DFT results

## Zn2MoWS8 (space group P2)
optB88-vdW results
V/N: 20.9 Å³/atom

## Br₃ClH₂Sc₂ (space group P3m1, trigonal)
DFT-LDA results
remark: without LO-TO splitting
maximum zone-center phonon frequency (no LO-TO splitting): 1192 cm^-1

## HfRuRh2B (space group P4/mmm)
OFR2 results
ΔH_f: -0.66 eV atom⁻¹

## RbK4AgSb2 (space group R-3m)
r2SCAN meta-GGA results
remark: without LO-TO splitting
maximum zone-center phonon frequency (no LO-TO splitting): 186 cm^-1

## CaClO (space group C2/m, monoclinic)
HSE06+D3 results
a-axis length: 6.234 Å
b-axis lattice constant: 4.367 Å
unit-cell parameter c: 8.781 Å
crystal density: 2.550 g/cm3
mean nearest-neighbour distance: 2.194 Å
∠(a, c) of the conventional cell: 94.17 degrees

## Al₂OY₄ (space group I4/mmm, tetragonal)
MACE-MPA-0 (machine-learned potential) results
remark: without LO-TO splitting
maximum zone-center phonon frequency (no LO-TO splitting): 398 cm^-1

## Al₃PdTi₂ (space group R3̄m, rhombohedral)
HISS results
remark: without LO-TO splitting
maximum zone-center phonon frequency (no LO-TO splitting): 518 cm^-1

## Zr4P2Se3S (space group Pm), -2.25% uniaxial strain along [100]
HSE06+D3(BJ) results
remark: doubtful
N(E) within ~0.2 eV of E_F: 0.260 states/eV per atom

## ordered In₀.₈Al₀.₂P (space group R3m, rhombohedral)
HSE06 hybrid DFT results
ΔH_f: -0.40 eV atom⁻¹

## F₈MgSrZn₂ (space group Cmmm, orthorhombic)
HSE06 hybrid DFT results
computed E_g^dir: 7.353 eV

## CuLiNa₂O₂ (space group I4/mmm, tetragonal)
DFT (PBEsol) results
bulk modulus B_0: 52 GPa

## BiInO₈V₂ (space group I4̄m2, tetragonal)
LDA+U results
CBM effective mass: 2.05 m_0

## BrFTl₂ (space group R3̄m, rhombohedral)
DFT-LDA results
CBM effective mass: 0.30 m_0

## Mg₂OSc₆ (space group Fm3̄m, cubic)
PBEsol+U results
N(E) within ~0.2 eV of E_F: 1.080 states/eV per atom

## ordered In₀.₅Ga₀.₅P₀.₅As₀.₅ (space group Pmc2₁, orthorhombic)
AM05 results
remark: doubtful: it includes the strain energy of another functional's geometry
ΔH_f: -0.27 eV atom⁻¹

## Ge₃Pt₂Ti (space group Pm, monoclinic)
HSE03 results
N(E) within ~0.2 eV of E_F: 0.433 states/eV per atom